Formula  Space group  Theory  Result  expt.
Ca4MgAl2Si3O14  P1  r2SCAN+rVV10  crystal density 3.04 g cm⁻³; energy relative to the most stable decomposition products 46 meV/atom; atomisation energy per atom 6.31 eV atom⁻¹  Ca4MgAl2Si3O14 (melilite, P-421m): density = 2.95 g/cm³
Ti2Cu  I4/mmm  DFT-r2SCAN  volume per atom 15.2 A^3/atom  -
trigonal Cd$_{2}$SrP$_{2}$  P$\bar{3}$m1, trigonal  r2SCAN+rVV10  net magnetic moment μ 0.00 μ_B/atom  -
rhombohedral InZnSbTe (01$\bar{1}$8)  R3m, rhombohedral  r2SCAN+rVV10  surface formation energy 0.47 J m-2  -